| compound | case | method | result |
|---|---|---|---|
| gaseous XeF | name: xenon monofluoride | ωB97X-D3(BJ) | distance between Xe and F 2.379 angstrom |
| gaseous XeF4 | name: xenon tetrafluoride | ωB97X-D3(BJ) | r(Xe-F) (center to ligand) 1.934 angstrom; smallest ∠(F–Xe–F) 90 degrees; largest fluorine–xenon–fluorine bond angle 180 degrees |